Task: estimate the r2SCAN result for Zr2CrNa2Se6 [C2/m, monoclinic].
Answer: nearest neighbours (Cr–Se) 2.60 Å, nearest neighbours (Zr–Se) 2.67 Å and nearest neighbours (Na–Se) 2.97 Å

Task: estimate the r2SCAN result for Sc2VRu5B2 [P4/mbm].
Answer: nearest neighbours (Ru–B) 2.20 Å, nearest neighbours (V–Ru) 2.56 Å and nearest neighbours (Sc–B) 2.66 Å

Q: What does r2SCAN+rVV10 give for alpha-zirconium nitride bromide?
A: The nearest neighbours (Zr–N) is 2.14 Å and the nearest neighbours (Zr–Br) is 2.76 Å.

Q: What does r2SCAN give for SnGe7 [P-43m, cubic]?
A: The nearest neighbours (Ge–Ge) is 2.48 Å and the nearest neighbours (Sn–Ge) is 2.59 Å.

Task: estimate the r2SCAN+rVV10 result for MgCaK2Sb2 [P-4m2, tetragonal].
Answer: nearest neighbours (Ca–Sb) 3.04 Å, nearest neighbours (Mg–Sb) 3.04 Å and nearest neighbours (K–Sb) 3.58 Å

Task: estimate the r2SCAN+U+rVV10 result for Fe2KRbBr8 [P-1, triclinic].
Answer: nearest neighbours (Fe–Br) 2.35 Å, nearest neighbours (K–Br) 3.24 Å and nearest neighbours (Rb–Br) 3.37 Å

Task: estimate the r2SCAN result for Y6As2PSe3 [C2/m, monoclinic].
Answer: nearest neighbours (Y–P) 2.77 Å, nearest neighbours (Y–As) 2.84 Å and nearest neighbours (Y–Se) 2.93 Å

Q: What does r2SCAN+U give for CeCaTlBr6 [P-31c, trigonal]?
A: The nearest neighbours (Ca–Br) is 2.90 Å, the nearest neighbours (Ce–Br) is 2.93 Å and the nearest neighbours (Tl–Br) is 3.34 Å.

Task: estimate the r2SCAN result for ScHfGa4 [Immm].
Answer: nearest neighbours (Ga–Ga) 2.46 Å, nearest neighbours (Sc–Ga) 2.94 Å and nearest neighbours (Hf–Ga) 2.95 Å

Q: What does r2SCAN give for UZnSr2S5 [Cmc2_1, orthorhombic]?
A: The nearest neighbours (Zn–S) is 2.25 Å, the nearest neighbours (U–S) is 2.64 Å and the nearest neighbours (Sr–S) is 2.96 Å.

Q: What does r2SCAN+rVV10 give for Ca2NaRbCl6 [R3, rhombohedral]?
A: The nearest neighbours (Ca–Cl) is 2.69 Å, the nearest neighbours (Na–Cl) is 2.87 Å and the nearest neighbours (Rb–Cl) is 3.15 Å.

Q: What does r2SCAN give for IrBiLi2O6 [R3, rhombohedral]?
A: The nearest neighbours (Ir–O) is 1.91 Å, the nearest neighbours (Li–O) is 1.93 Å and the nearest neighbours (Bi–O) is 2.14 Å.

Q: What does r2SCAN give for Na2Ba6Cr2Ru2O17 [P63/mmc]?
A: The nearest neighbours (Cr–O) is 1.67 Å, the nearest neighbours (Ru–O) is 1.88 Å, the nearest neighbours (Na–O) is 2.25 Å and the nearest neighbours (Ba–O) is 2.63 Å.

Q: What does r2SCAN give for Sn2Pt [Pnnm, orthorhombic]?
A: The nearest neighbours (Pt–Sn) is 2.68 Å.

Q: What does r2SCAN give for SrAcCuO4 [Cmcm]?
A: The nearest neighbours (Cu–O) is 1.94 Å, the nearest neighbours (Ac–O) is 2.52 Å and the nearest neighbours (Sr–O) is 2.52 Å.

Q: What does r2SCAN give for Ba2Ga3Al4Sn [P-4m2]?
A: The nearest neighbours (Ga–Al) is 2.61 Å, the nearest neighbours (Al–Sn) is 2.76 Å and the nearest neighbours (Ba–Al) is 3.55 Å.